Computed values

* ordered Ge$_{0.25}$Si$_{0.75}$ (P-4m2), P$_{\mathrm{i}}$ center, ordered alloy, at the chemical-potential limit that minimizes the defect formation energy, μ_P = -0.36 eV referenced to the element: r²SCAN with HSE06 band edges (remark: a lower state may be missing; not checked against measurements) formation energy with Fermi level at valence band top (charge +1) 3.19 eV, formation energy with Fermi level at valence band top (charge 0) 3.59 eV, formation energy with Fermi level at valence band top (charge -1) 4.18 eV, formation energy with Fermi level in mid gap 3.59 eV
* SiClF$_{3}$ adsorbed on the Si-terminated (10-11) surface of hexagonal MoSi$_{2}$: rev-vdW-DF2 zero-point energy change on adsorption 0.02 eV, net Bader charge on the adsorbate -0.05 e, work function change on adsorption (one adsorbate per 1.07 nm²) 0.01 eV, highest harmonic wavenumber of the adsorbate 965 cm-1
* alpha-gallium mononitride, B$_{\mathrm{Ga}}$–H$_{\mathrm{i}}$ complex, charge +1, Cs symmetry, local vibrational mode: the 11th highest of 13, in a phonon gap: r²SCAN share of the mode's kinetic energy (on an N 1.52 Å from the defect's B, the highest in share of 3 such) 0.20, share of the mode's kinetic energy (on the defect's B) 0.19, share of the mode's kinetic energy (on an N 1.01 Å from the defect's H) 0.13, share of the mode's kinetic energy (on an N 1.52 Å from the defect's B, the 2nd highest in share of 3 such) 0.12, share of the mode's kinetic energy (on an N 1.52 Å from the defect's B, the 3rd highest in share of 3 such) 0.12
* hydroxylated anatase-phase TiO$_{2}$ (001), terminal OH site density 4.7 per nm², reaction O-H* + O-TiCl3* → (O)2TiCl2* + HCl (later ligand exchange; following O-H* + TiCl4 → O-TiCl3* + HCl; the grafted Ti is bonded to one O and one OH of the surface), surface supercell of 1.28 nm²: transition-state theory on r²SCAN+rVV10 (remark: this method missed its lab check on barriers) log10 of the rate constant of crossing the barrier in s⁻¹ (100 °C) 7.4, log10 of the rate constant of crossing the barrier in s⁻¹ (200 °C) 8.6, log10 of the rate constant of crossing the barrier in s⁻¹ (300 °C) 9.3, log10 of the rate constant of crossing the barrier in s⁻¹ (400 °C) 9.9
* reaction BH$_{3}$* + Cl* → BH$_{2}$* + HCl* on the Mo(321) surface: optB88-vdW//rev-vdW-DF2 (remark: not checked against measurements) reaction energy (each species adsorbed separately) 2.16 eV
* amorphous Ga-Zn oxide (Ga:Zn = 5:1), Ga atom (bonded to 5 O; to 4 O without the defect; 2.30 Å from the defect) at interstitial H (charge -1; as a hydroxyl; nearest metals Ga at 2.3 Å, Ga at 2.4 Å, Ga at 2.4 Å, Ga at 2.9 Å and Ga at 3.0 Å): r²SCAN (remark: not checked against measurements; a learned potential made the glass; metals trap two of the electrons, and in HSE06 such forms are almost never as stable as charge +1; without the cell's charged background, about 0.2 eV higher per unit of positive charge; with the core hole its sign may differ) initial-state Ga 1s binding-energy shift (relative to its element's mean in the defect-free film) -0.66 eV, initial-state Ga 1s binding-energy shift (relative to the same atom without the defect) -0.84 eV
* amorphous mixed oxide of indium, gallium and zinc in the atomic proportions 3:2:1, O atom (bonded to 2 In and 1 Ga; 2.98 Å from the defect) at interstitial H (charge -1; as a hydroxyl; nearest metals Ga at 2.4 Å, In at 2.8 Å, In at 2.9 Å, In at 3.1 Å and Ga at 3.1 Å): r²SCAN (remark: such values missed their lab check; a learned potential made the glass; metals trap two of the electrons, and in HSE06 such forms are almost never as stable as charge +1; includes a lasting rearrangement of the glass) quadrupole coupling C_Q of ¹⁷O 5.98 MHz, field-gradient asymmetry η 0.33
* reaction Mo(N(CH3)2)3* → Mo(N(CH3)2)2* + N(CH3)2* on Mo/N-terminated β-Mo2N(001): r²SCAN+rVV10//rev-vdW-DF2 (remark: this method puts whole depositions too far uphill) reaction energy (each species adsorbed separately) 0.04 eV
* a-SiCN:H (39 at.% H, Si$_{36}$N$_{22}$C$_{28}$H$_{54}$), reaction Si-CH3 + H2S → Si-SH + CH4 of one molecule with one Si-CH3 bond, one typical scissile bond (1.87 Å), attack at Si bearing 1 H and 3 C, leaving-group C attached to 3 H and 1 Si at 105°, 113° and 114° to the scissile bond: PBE0-D3(BJ) on r²SCAN+rVV10 geometries (remark: the glass is a bond-switching model; the highest of 2 saddles) theoretical gap of the cell at Γ (at the transition state) 3.37 eV
* tantalum disilicide (P6$_{2}$22), vacancy-mediated Mn diffusion, substitutional on the Ta site, paired with V_Ta: optB86b-vdW on r²SCAN geometries magnetic moment of Mn (in the lowest state) 0.0 μB
* fcc iridium (Fm-3m), (111) single crystal, transport along [10-1], fully diffuse surface scattering (p = 0): r²SCAN + a Boltzmann size-effect model (remark: not checked against measurements) square-wire resistivity at 295 K (5 nm wide) 10.3 μΩ cm, square-wire resistivity at 295 K (10 nm wide) 7.60 μΩ cm, square-wire resistivity at 295 K (20 nm wide) 6.13 μΩ cm
* amorphous SiO2 with 4.1 OH per nm², reaction O-H* + LaCp3 → O-La(C5H5)2* + CpH (LaCp3 = tris(cyclopentadienyl)lanthanum), 1.45 nm² cell, gas at 10 Pa: transition-state theory on optB88-vdW//r²SCAN+rVV10 (remark: not checked against measurements; one patch of a glass that a learned potential made; the slab has a lower form) Arrhenius activation energy of desorption of the gaseous product (250 °C) 0.62 eV, log10 of the rate constant of desorption of the gaseous product in s⁻¹ (250 °C) 10.7